Calculated properties

| Formula | Functional | Remark | Signed vertical distance of As above the clean slab's top atoms [Å] | off-center displacement of As [Å] | Distance between As and the closest Ti atom [Å] | Distance between As and the closest Si atom [Å] | Bader net atomic charge Q(As) [e] | Maximal displacement magnitude among host atoms [Å] |
|---|---|---|---|---|---|---|---|---|
| Si/Ti-terminated Ti5Si3(0001) with one Ti atom 0.2 Å below the surface replaced by As | rev-vdW-DF2 | a whole plane shifted sideways, so it may depend on the slab's size | -0.40 | 0.35 | 2.71 | 2.77 | -0.91 | 0.45 |